{"compound": "monoclinic Pt3IrGe2Si2", "space_group": "#6", "system": "(010)-plane biaxial strain: +1.5%", "method": "PBEsol", "d_max from Ir to its first coordination shell [Å]": 3.026, "ε⊥ (normal to the (010) plane) [%]": -1.837}